DFT results

Crystal & Symmetry & Theory & Remark & ΔE_mix vs. P1 Cd3Hg3S4Se2 and P1 Zn3Cd3S4Se2 [meV/atom] \\
\hline
Zn2Cd3HgS4Se2 & P1 & PBEsol+D3 & doubtful: it includes the strain energy of another functional's geometry & -5.289 \\